At the PBEsol level, Sc(Hf) (site 4 of 4) in hafnium titanium carbide (Hf7TiC8) (C2/m) (1 in every 14 substituted) shows a substitutional energy of 1.10 eV. At the PBEsol level, Be(P) in Ag3PSe4 (Pmn2_1) (1 in every 4 substituted) shows a substitutional energy of 0.04 eV. At the r2SCAN+D3(BJ) level, Cd(Si) (site 3 of 3) in 6H-SiC (1 in every 24 substituted) shows a substitutional energy of 6.02 eV. At the OFR2 level, Cr(V) in intermetallic VPt9Pd2 (P4/mmm) (1 in every 4 substituted) (remark: doubtful: it includes the strain energy of another functional's geometry) shows a substitutional energy of 0.79 eV. At the LDA level, Cl substituting for S (site 1 of 4) in TiMo3S4Se4 (P3m1) (1 in 16) (remark: doubtful: it includes the strain energy of another functional's geometry) shows a substitutional energy of 1.03 eV. According to LDA, Al substituting for Sn (site 1 of 3) in Bi2Sn3As6 (Cm) (1 in 9) (remark: doubtful: it includes the strain energy of another functional's geometry) has a substitutional energy of -0.18 eV. According to LAK, Pb(In) in silver indium selenide (AgInSe2) (R-3m) (1 in every 7 substituted) (remark: doubtful: it includes the strain energy of another functional's geometry) has a substitutional energy of 0.76 eV. According to HSE06, Zn(Ga) in gallium aluminum antimonide (GaAl2Sb3) (P2) (1 in every 4 substituted) (remark: doubtful: it includes the strain energy of another functional's geometry) has a substitutional energy of 0.80 eV. According to r²SCAN, Ag(Cd) in intermetallic Cs4CdZnPb2 (C2/m) (1 in every 4 substituted) has a substitutional energy of 0.64 eV. At the PBEsol level, Sn(Zr) (site 3 of 3) in scandium zirconium nitride (ScZr5N6) (C2/m) (1 in every 15 substituted) shows a substitutional energy of 6.07 eV. At the r²SCAN level, In(Sn) (site 7 of 8) in Sn8Ge3Si5 (Pm) (1 in every 16 substituted) shows a substitutional energy of 0.00 eV. According to rev-vdW-DF2, As(Ge) (9-fold site) in strontium germanide (Sr5Ge3) (I4/mcm) (1 in every 12 substituted) (remark: doubtful: it includes the strain energy of another functional's geometry) has a substitutional energy of -1.21 eV. At the r2SCAN+D3(BJ) level, P(S) (site 3 of 3) in Zn3CdS3Te (Cm) (1 in every 12 substituted) shows a substitutional energy of 1.62 eV. According to r²SCAN, Er(Sr) in infinite-layer CuSrO2 (1 in every 8 substituted) (remark: doubtful: it includes the strain energy of another functional's geometry) has a substitutional energy of -2.80 eV. At the HSE06 level, Pb substituting for Sb in Sc4SbS3 (P63/mmc) (1 in 6) shows a substitutional energy of 1.46 eV. At the r²SCAN level, Ta substituting for Zr in Sr2ZrPbO6 (P21/c) (1 in 4) shows a substitutional energy of 1.14 eV. At the r2SCAN+D3(BJ) level, As(S) (site 4 of 5) in Mo3ZrS5Te3 (P3m1) (1 in every 20 substituted) shows a substitutional energy of 2.40 eV. At the MACE-MPA-0 (machine-learned potential) level, Ir substituting for Rh in RhTe6I3 (R-3c) (1 in 4) (remark: doubtful: it includes the strain energy of another functional's geometry) shows a substitutional energy of 0.33 eV. At the r2SCAN+SOC level, Sn substituting for Ge in Ti2Ge (I4/mmm) (1 in 10) shows a substitutional energy of 1.13 eV. According to r2SCAN+rVV10, As(Te) (site 1 of 6) in Mo3TiS2Te6 (P3m1) (1 in every 24 substituted) has a substitutional energy of 0.64 eV. According to r2SCAN+D3(BJ), V substituting for Nb in Li2NbO3 (C2/m) (1 in 6) has a substitutional energy of -0.18 eV. According to r2SCAN+SOC, Al(Pb) (next to 6 Te) in Pb7S2Te5 (P-1) (1 in every 14 substituted) (remark: doubtful: it includes the strain energy of another functional's geometry) has a substitutional energy of 0.47 eV. At the PBEsol level, Sn(Si) in Ge11Si (C2) (1 in every 4 substituted) shows a substitutional energy of 0.19 eV. At the r²SCAN level, In(Cd) in strontium cadmium arsenide (SrCd2As2) (P-3m1) (1 in every 12 substituted) (remark: doubtful) shows a substitutional energy of 0.68 eV.